DFT results

Formula, Space group, System, Theory, Remark, Surface energy [J/m^2], observed
CaIr2Zr2, I4/mmm, (110) facet, r2SCAN, -, 1.2, -
HfNTa, P3m1, (01-12) facet, r2SCAN, -, 2.8, -
O3PdSr2, C2/c, (100) facet, r2SCAN, -, 0.7, -
AgRhTm4, F-43m, (100) facet, r2SCAN, -, 1.2, -
BCNa, P6_3/mmc, (0001) facet, r2SCAN, -, 0.9, -
AlC2Zr3 MAX phase, P6_3/mmc, (20-21) facet, r2SCAN+rVV10, -, 2.2, -
parsonsite (O10P2Pb2U), -, (001) facet, r2SCAN, -, 0.4, -
B3NiW3, Cmcm, "(131) facet, treated as non-magnetic", r2SCAN, -, 3.3, -
AgInSnS4, Imma, (103) surface, r2SCAN, may be polar, 0.6, -
Co4TaV, F-43m, (211) facet, r2SCAN, -, 2.8, -
Li3RuO4, P2/c, (121) surface, r2SCAN, -, 1.1, -
weberite-type La3O7Ta, -, (101) facet, r2SCAN, may be polar, 1.1, -
FeMn5, Cmmm, (131) facet, r2SCAN, -, 1.9, -
OsTaZr, Imma, (103) facet, r2SCAN, -, 2.8, -
chalcopyrite CdP2Si, -, (101) facet, r2SCAN, perhaps lowered by a distortion, 1.0, -
Mn3TeO6, R-3, (01-12) surface, r2SCAN+U, -, 1.0, -
MnP-type PtGe, Pnma, (011) surface, r2SCAN, -, 1.0, -
Co6FeMn, Amm2, (122) facet, r2SCAN, -, 2.4, -
aragonite CCaO3, -, (101) facet, r2SCAN, -, 0.6, "CCaO3 (R-3c): surface energy 0.23 J/m² (single crystal, (101) face, low temperature, cleavage)"
Co5Ga4Mn, R-3m, (01-12) facet, r2SCAN, -, 2.3, -
orthorhombic CMo2, -, (121) facet, r2SCAN, -, 2.8, -
Sc4Zn, I4/mmm, (110) surface, PBEsol, -, 1.3, -
CaGe2LiNi2, P-3m1, "(0001) facet, treated as non-magnetic", r2SCAN, -, 1.2, -
GaIn2, C2/m, (101) facet, r2SCAN+rVV10, -, 0.5, -